Simulation summary

Compound, Space group, Case, Theory, Remark, Base-10 logarithm of the defect diffusivity in cm²/s at 300 °C
Al3Zr, "Pm-3m, No. 221", zirconium-on-aluminum-site plus aluminum monovacancy pair, r²SCAN + transition-state theory with r²SCAN vibrations, this method missed its lab check on diffusion in compounds, -12.2